Calculated properties

Q: What does optB86b-vdW on r2SCAN geometries give for Bi diffusion by exchange with a vacancy in hexagonal dipalladium silicide (space group P-62m, hexagonal) (Pd sublattice, paired with V_Pd, rich limits at the elemental references or the onset of spontaneous vacancy formation, other compounds not considered) (remark: the same calculation in r2SCAN missed its lab check; diffusion in real samples may be far faster)?
A: The Q with thermal equilibrium vacancies (Pd-rich limit) is 2.41 eV and the Q with thermal equilibrium vacancies (Si-rich limit) is 1.40 eV.

Q: What does ωB97X-D3(BJ) give for the reactant complex of the gas-phase protolysis Pt(MeCp)(CH3)2F + HF → Pt(MeCp)(CH3)F2 + CH4 (singlet state)?
A: The H–C separation for the bond created by the reaction is 3.62 Å and the H–C Mayer BO (bond made in the reaction) is 0.00.

Task: estimate the r²SCAN result for Al on Zn's site next to a vacancy of Zn in zinc-blende ZnS (space group F-43m) (charge -1, atom: S with 3 Zn at 2.26 Å, 2.2 Å from the defect).
Answer: ground-state Bader charge of S -0.89 e and defect-induced change in the Bader charge on sulfur 0.05 e

Task: estimate the r²SCAN result for a Ge dangling bond (backed by three Ge) with added F near the interface of nitrided GeO2 on Ge(001) (0.9 Å into the Ge from interface 2) (remark: one site in one model; one charge is only metastable; a lower structure may be missing; the defect moves or rebonds away from this site; the same calculation in HSE06 missed its lab check).
Answer: E_t − E_v (0/-1), Ge 2.35 eV

Task: estimate the rev-vdW-DF2 on r2SCAN+rVV10 geometries result for the reaction Se-Se + CH3OH → Se-OCH3 + H-Se of one molecule with one Se-Se bond in non-crystalline GeSe2 (at one typical 2.35 Å bond, attacked Se bonded to 1 Se and 1 Ge, leaving Se bonded to 1 Se and 1 Ge at 97° to the bond) (remark: barely checked against measurements; a learned potential made the glass; probably about 0.2 eV too low, to judge by coupled cluster on molecules).
Answer: E_a (from the molecule's lowest state next to the bond) 2.37 eV

Q: What does r2SCAN ΔSCF give for an O atom (neighbours Zn at 2.10 Å (which has 4 O), In at 2.11 Å (4 O), In at 2.11 Å (6 O), In at 2.32 Å (6 O); 2.59 Å from the defect) at interstitial H (charge -1; as H on metal; nearest metals Zn at 1.9 Å, In at 2.0 Å, Zn at 2.1 Å, Zn at 2.8 Å and In at 3.3 Å) in amorphous In-Zn-O with In:Zn = 2:1 (remark: not checked against measurements; a learned potential made the glass; usually not the lowest form at this charge; without the cell's charged background, about 0.2 eV higher per unit of positive charge)?
A: The ΔBE(O 1s) relative to the O mean in the defect-free film is -0.39 eV.

Q: What does binary-encounter-Bethe (BEB) theory on G0W0 levels//ωB97X-D3(BJ) give for gaseous GeH2(NH2) (name: amidodihydridogermanium) (remark: not checked against measurements)?
A: The total EI cross section (8 eV) is 0.0123 Å², the total EI cross section (10 eV) is 0.312 Å², the total EI cross section (12 eV) is 0.720 Å², the total EI cross section (15 eV) is 1.80 Å², the total EI cross section (20 eV) is 3.54 Å² and the total EI cross section (30 eV) is 5.85 Å².

Q: What does harmonic transition-state theory on rev-vdW-DF2 give for the reaction MoH2Cp2* → MoH2(Cp)* + (Cp)* on Mo(111) (remark: this method missed its lab check on barriers; the barrier may be far too high, as the path may not begin at the reactant's lowest pose; it probably has a faster way to split; no saddle, as the path falls straight to the products)?
A: The log10 of the reverse rate constant in s⁻¹ at 300 °C, per site at unit coverages is -2.7 and the log10 γ at 300 °C, γ = reaction probability per gas-surface collision is 0.0.